First-principles data

We ran transition-state theory on r2SCAN+rVV10 on the reaction [C2H3O2]* + CoCp(CO)2 → [C2H3O2]Co(C5H5)(CO)* + CO (CoCp(CO)2 = dicarbonyl(cyclopentadienyl)cobalt) at a full inhibitor layer of acetic acid (bound by AcOH + OH* → C2H3O2* + H2O; 3.4 per nm²), less one molecule per cell, on a-SiO2 with a surface OH coverage of 4.1 per nm² (1.45 nm² cell, gas at 10 Pa) (remark: not checked against measurements; a structure isn't fully relaxed; an unconfirmed saddle; one patch of a glass that a learned potential made; the slab has a lower form; with estimated vibrations) and found that its log10 of the net turnover frequency in s⁻¹ at 150 °C, neglecting competing reactions is -15.1, its log10 of the net turnover frequency in s⁻¹ at 250 °C, neglecting competing reactions is -12.3 and its log10 of the net turnover frequency in s⁻¹ at 350 °C, neglecting competing reactions is -10.4.
We ran transition-state theory on r2SCAN+rVV10 on the reaction Mo(cht)(CO)3 → Mo(cht)(CO)2* + CO* (Mo(cht)(CO)3 = tricarbonyl(cycloheptatriene)molybdenum) at a full inhibitor layer of aniline (bound by aniline → C6H6N* + ½ H2; 4.5 per nm²) on TiN (100), bare (1.78 nm² cell, gas at 10 Pa) (remark: not checked against measurements; from a constrained structure, not a true saddle; the final products' energy is unknown; the inhibitors move aside, over an unknown barrier; with estimated vibrations) and found that its log10 of the net turnover frequency in s⁻¹ at 150 °C, neglecting competing reactions is -54.2, its log10 of the net turnover frequency in s⁻¹ at 250 °C, neglecting competing reactions is -44.5 and its log10 of the net turnover frequency in s⁻¹ at 350 °C, neglecting competing reactions is -37.8.